Simulation summary

compound	case	method	remark	result
the reaction CH3CHCH2* → CH2CHCH2* + H* on Al-terminated θ-CuAl2(001)	-	rev-vdW-DF2	this method missed its lab check	transition-state energy relative to the adsorbed reactant 1.29 eV; transition-state level on the energy profile, with the gas-phase reactant as zero 0.20 eV
CHCOH* fragmentation step giving COH* + CH* on an Ni(111) slab	-	rev-vdW-DF2	this method missed its lab check	transition-state energy relative to the adsorbed reactant 0.96 eV; transition-state level on the energy profile, with the gas-phase reactant as zero -2.33 eV
the reaction CH3NH2* → CH2NH2* + H* on Al-terminated Al3Ta(110)	-	rev-vdW-DF2	this method missed its lab check	transition-state energy relative to the adsorbed reactant 1.61 eV; transition-state level on the energy profile, with the gas-phase reactant as zero 0.52 eV
C₂H₄* → CH₂CH* + H* on Ir(111) already carrying 3.9 × 10¹⁴ CH₃C/cm²	periodic surface cell of 1.03 square nanometres	RPBE//rev-vdW-DF2	-	transition-state energy relative to the adsorbed reactant 0.57 eV; reverse barrier referenced to the products adsorbed separately 0.59 eV; ΔE_a,app (covered − clean), with gas-phase reference states 0.63 eV
the reaction cyclo[CH2CH2CH2CH2CH2CH2CH2CH]* → cyclo[CH2CH2CH2CH2CH2CH2CHCH]* + H* on Cu(111)	-	r²SCAN+rVV10//rev-vdW-DF2	the same calculation in rev-vdW-DF2 missed its lab check	transition-state energy relative to the adsorbed reactant 0.51 eV
scission of surface-bound (CH₃)₃CNH into surface-bound CH₃C(CH₃)NH and CH₃ on the N/Ti termination of TiN(100)	-	optB88-vdW//rev-vdW-DF2	the same calculation in rev-vdW-DF2 missed its lab check	transition-state energy relative to the adsorbed reactant 1.53 eV
the reaction NH2NH* → NH2* + NH* on Ru(0001)	-	optB88-vdW//rev-vdW-DF2	the same calculation in rev-vdW-DF2 missed its lab check	transition-state energy relative to the adsorbed reactant 0.54 eV
reaction AlCpCl2* → AlCl2* + (Cp)* on Al/Ni-terminated NiAl(110)	-	rev-vdW-DF2	this method missed its lab check	transition-state energy relative to the adsorbed reactant 0.23 eV; transition-state level on the energy profile, with the gas-phase reactant as zero -1.43 eV
reaction C2* → 2 C* on Mo/N-terminated β-Mo2N(001)	-	r²SCAN+rVV10//rev-vdW-DF2	the same calculation in rev-vdW-DF2 missed its lab check; the saddle has no imaginary mode on a rigid slab; a lower path, on which other bonds change too, may exist	transition-state energy relative to the adsorbed reactant 1.97 eV
the reaction SiI4* → SiI3* + I* on Co/Si-terminated CoSi(100)	-	rev-vdW-DF2	this method missed its lab check; an adsorbate has partly split; further bonds break past the saddle	transition-state energy relative to the adsorbed reactant 0.01 eV
step with initial state cyclo[C(CH₃)(O)CHCHCHCH]* and final state CH₃C(O)CHCHCHCH* on Rh (211)	-	rev-vdW-DF2	this method missed its lab check	transition-state energy relative to the adsorbed reactant 0.80 eV
the reaction Rh(Me-amd)(CO)* → Rh(Me-amd)* + CO* on Al/Rh-terminated RhAl(110)	Me-amd: N,N'-dimethylacetamidinate	optB88-vdW//rev-vdW-DF2	the same calculation in rev-vdW-DF2 missed its lab check	transition-state energy relative to the adsorbed reactant 0.81 eV
Si₂Cl₆* -> 2 SiCl₃* on Si-terminated tetragonal MoSi₂(112)	-	RPBE//rev-vdW-DF2	the path may rise further; only an estimate, as no saddle converged; the reactant is unbound in this method, so this means little	transition-state energy relative to the adsorbed reactant 0.99 eV
surface reaction Si₂H₆(ad) → SiH₃SiH₂(ad) + H(ad) on the Si termination of C54-TiSi₂(111) in the presence of 10.3 preadsorbed Cl atoms per nm²	periodic surface cell of 1.36 square nanometres	r²SCAN+rVV10//rev-vdW-DF2	the same calculation in rev-vdW-DF2 missed its lab check on clean surfaces' barriers; the surface itself rearranges; the layer rearranges into a lower form than its reference; an adsorbed state may be short-lived; it may split as it lands; the layer has a lower arrangement that the search missed; the barrier may be too high, as the path starts above the reactants' lowest state; counts from the reactant's rearranged layer; the top may be too high, as its layer is in a higher form than the reactant's; may include a further rebuilding of the surface	transition-state energy relative to the adsorbed reactant 1.64 eV
the reaction SiCl3CH3* → SiCl2CH3* + Cl* on Si-terminated tetragonal WSi2(112)	-	r²SCAN+rVV10//rev-vdW-DF2	the same calculation in rev-vdW-DF2 missed its lab check	transition-state energy relative to the adsorbed reactant 0.79 eV; transition-state level on the energy profile, with the gas-phase reactant as zero 0.33 eV
IrSi(011) surface reaction cyclo[CCHCH₂CH₂CHCHCHCH]* → cyclo[CCHCH₂CHCHCHCHCH]* + H* (silicon termination, unit cell with b < a < c)	-	RPBE//rev-vdW-DF2	-	transition-state energy relative to the adsorbed reactant 1.08 eV
C₂H₅* → CH₃CH* + H* on Ni/Si-terminated NiSi(111)	-	optB88-vdW//rev-vdW-DF2	the same calculation in rev-vdW-DF2 missed its lab check; the barrier may be too low, as DFT didn't follow the whole path	transition-state energy relative to the adsorbed reactant 1.45 eV
splitting of adsorbed CH into adsorbed carbon and hydrogen atoms on the molybdenum (110) surface already carrying 10.7 oxygen atoms per square nanometer	periodic surface cell of 1.12 square nanometres	RPBE//rev-vdW-DF2	the layer has a lower arrangement that the search missed; the layer rearranges into a higher form than its reference, and a lower one may exist	transition-state energy relative to the adsorbed reactant 1.21 eV; ΔE_a,app (covered − clean), with gas-phase reference states 0.51 eV
CH₂NH* → CHNH* + H* on Al/Ir-terminated IrAl(110)	-	RPBE//rev-vdW-DF2	-	transition-state energy relative to the adsorbed reactant 0.55 eV; transition-state level on the energy profile, with the gas-phase reactant as zero -0.28 eV
the reaction AlClI3* → AlI3* + Cl* on Al-terminated γ-TiAl(110)	-	rev-vdW-DF2	this method missed its lab check; a bond is so stretched that an adsorbate may be little more than its pieces; the saddle has no imaginary mode on a rigid slab; a reactant or product has no intact minimum; further bonds break past the saddle	transition-state energy relative to the adsorbed reactant 0.04 eV
TaF₃* dissociation to TaF₂* + F* over ε-TaN(10-11) with N termination	-	RPBE//rev-vdW-DF2	-	transition-state energy relative to the adsorbed reactant 0.34 eV; transition-state level on the energy profile, with the gas-phase reactant as zero -3.38 eV
reaction CH2C* → CHC* + H* on Si-terminated ZrSi2(021) (axes c < a < b)	-	RPBE//rev-vdW-DF2	-	transition-state energy relative to the adsorbed reactant 1.05 eV
scandium–ligand bond scission Sc(N(CH₃)₂)* → Sc* + N(CH₃)₂* on Al/Sc-terminated Al₃Sc(111)	-	rev-vdW-DF2	this method missed its lab check	transition-state energy relative to the adsorbed reactant 1.26 eV
reaction Al(CH3CH(CH2)CH3)(acac)* → Al(CH3CH(CH2)CH3)* + acac* on Al-terminated RuAl(100)	acac: acetylacetonate	r²SCAN+rVV10//rev-vdW-DF2	the same calculation in rev-vdW-DF2 missed its lab check; DFT didn't follow the whole path	transition-state energy relative to the adsorbed reactant 2.50 eV
elementary step NHNH* → 2NH* on the W(110) surface	-	optB88-vdW//rev-vdW-DF2	the same calculation in rev-vdW-DF2 missed its lab check	transition-state energy relative to the adsorbed reactant 0.13 eV; transition-state level on the energy profile, with the gas-phase reactant as zero -3.67 eV
CCCCC* ⟶ CCC* + C2* dissociation on the mixed Ru/Si-terminated (110) facet of RuSi (CsCl type)	-	RPBE//rev-vdW-DF2	the surface itself rearranges	transition-state energy relative to the adsorbed reactant 1.77 eV
dissociation of adsorbed SiClF into SiF* and Cl* on Si-terminated NbSi₂(10-12)	-	rev-vdW-DF2	this method missed its lab check	transition-state energy relative to the adsorbed reactant 0.20 eV
RhCl* → Rh* + Cl* step on Si-terminated RhSi(011), a MnP-type structure indexed with b < a < c	-	rev-vdW-DF2	this method missed its lab check	transition-state energy relative to the adsorbed reactant 0.26 eV
CH₃CH(CH₃)NC(CH₃)O* → CH₃CH(CH₂)NC(CH₃)O* + H* on Co(0001)	-	optB88-vdW//rev-vdW-DF2	the same calculation in rev-vdW-DF2 missed its lab check	transition-state energy relative to the adsorbed reactant 0.86 eV
dissociation of adsorbed AlClI into AlCl* and I* on Al-terminated Al₃Ti(110)	-	RPBE//rev-vdW-DF2	-	transition-state energy relative to the adsorbed reactant 0.18 eV